Computed values

MgTi2N3 [P-3m1] by Meep, on r2SCAN → wire-grid polarizer extinction ratio at 248 nm 37.7 dB, wire-grid polarizer transmittance at 248 nm 44 %
Zr3N4 [Pnma] by Meep, on r2SCAN with the gap of HSE06 → wire-grid polarizer extinction ratio at 248 nm 43.9 dB, wire-grid polarizer transmittance at 248 nm 38 %
monoclinic Sc4ZrAu5 [C2/m, no. 12], gap: HSE06, wavelength: 248, period: 100, width: 30, height: 150 by Meep, on r2SCAN → wire-grid polarizer extinction ratio at 248 nm 41.1 dB, wire-grid polarizer transmittance at 248 nm 43 %
tetragonal Co3RuB5 [I4_1/amd, no. 141], gap: HSE06, wavelength: 248, period: 100, width: 30, height: 150 by Meep, on r2SCAN → wire-grid polarizer extinction ratio at 248 nm 39.4 dB, wire-grid polarizer transmittance at 248 nm 43 %
rhombohedral Mg2HfTiN4 [R-3m, no. 166] by Meep, on r2SCAN with the gap of HSE06 → wire-grid polarizer extinction ratio at 248 nm 36.4 dB, wire-grid polarizer transmittance at 248 nm 43 %
hexagonal Ba3HfTa2S9 [P6_3/mmc, no. 194] by Meep, on r2SCAN with the gap of HSE06 → wire-grid polarizer extinction ratio at 248 nm 32.5 dB, wire-grid polarizer transmittance at 248 nm 45 %
tetragonal Li2MgGeTe4 [I-4, no. 82] by Meep, on r2SCAN+rVV10 with the gap of HSE06 → wire-grid polarizer extinction ratio at 248 nm 44.2 dB, wire-grid polarizer transmittance at 248 nm 36 %
tetragonal LiLa3Se4 [I4/mmm, no. 139], gap: HSE06, wavelength: 248, period: 100, width: 30, height: 150 by Meep, on r2SCAN → wire-grid polarizer extinction ratio at 248 nm 44.4 dB, wire-grid polarizer transmittance at 248 nm 42 %
orthorhombic TiNbO3N [Amm2, no. 38] by Meep, on r2SCAN+U with the gap of HSE06 → wire-grid polarizer extinction ratio at 248 nm 44.2 dB, wire-grid polarizer transmittance at 248 nm 40 %
HfZrAu4 [P4/mmm] by Meep, on r2SCAN → wire-grid polarizer extinction ratio at 248 nm 39.1 dB, wire-grid polarizer transmittance at 248 nm 42 %
CaLaAgSeS2 [R3m] by Meep, on r2SCAN with the gap of HSE06 → wire-grid polarizer extinction ratio at 248 nm 34.4 dB, wire-grid polarizer transmittance at 248 nm 43 %
Mg3CdTe4 [Pmn21] by Meep, on r2SCAN with the gap of HSE06 → wire-grid polarizer extinction ratio at 248 nm 44.9 dB, wire-grid polarizer transmittance at 248 nm 37 %
tetragonal Bi6O6TeCl4 [I4/mmm, no. 139] by Meep, on r2SCAN with the gap of HSE06 → wire-grid polarizer extinction ratio at 248 nm 47.7 dB, wire-grid polarizer transmittance at 248 nm 40 %
monoclinic Cu3Co2RhO6 [C2/m, no. 12] by Meep, on r2SCAN+U with the gap of HSE06 → wire-grid polarizer extinction ratio at 248 nm 29.7 dB, wire-grid polarizer transmittance at 248 nm 40 %
Hf2Al4C5 [R-3m] by Meep, on r2SCAN+D4 → wire-grid polarizer extinction ratio at 248 nm 40.6 dB, wire-grid polarizer transmittance at 248 nm 37 %